Calculated properties

vdW-DF-cx run on Tl3LiO2 (C2/m, #12) finished: volume = 19.4 Å³/atom
HSE06, as a correction to r2SCAN+rVV10 run on C2N2 (Pa-3), (001) surface, atoms: as cut, against: Si finished: ionisation energy by HSE06 = 10.09 eV, electron affinity by HSE06 = 3.72 eV
the study of adsorption in BEEF-vdW (on RPBE's structures) run on Hf6N5(10-1) surface (C2/m, #12) finished: spread of the adsorption energy of H over BEEF-vdW's ensemble = 0.14 eV
r²SCAN run on Ca2H3Br (P-3m1, #164) (remark: no self-trapped carrier was found) finished: hole self-trapping energy = 0.00 eV
r²SCAN run on samarium orthoaluminate (Pnma, #62) finished: shear modulus = 125 GPa, Young's modulus = 309 GPa; vs experiment: shear modulus = 123 GPa (perovskite, isotropic aggregate)
r2SCAN+U run on PbTi2O5 (Pmmn) finished: density = 5.79 g/cm³, energy above competing phases = 45 meV/atom
r2SCAN0 run on MnMg31O32 (Pm-3m, #221) finished: density = 3.74 g/cm³, energy above competing phases = 3 meV/atom
r²SCAN run on Zn3Nb3C (Fd-3m, #227) finished: energy of the cheapest swap of two unlike atoms = 3.63 eV
r²SCAN run on Al4GaFe7 (P4/mmm, #123) finished: density = 6.34 g/cm³, energy above competing phases = 100 meV/atom, cohesive energy = 4.27 eV/atom, states at Fermi level = 0.59 per eV per atom
r2SCAN+rVV10 run on GaNbRh2 (I4/mmm, #139) finished: volume = 14.6 Å³/atom
r²SCAN run on AlGaCu2Se2S2 (C2, #5) finished: density = 4.62 g/cm³, energy above competing phases = 30 meV/atom, cohesive energy = 3.89 eV/atom
r2SCAN+rVV10 run on LuYO3 (Pnma) finished: bulk modulus = 165 GPa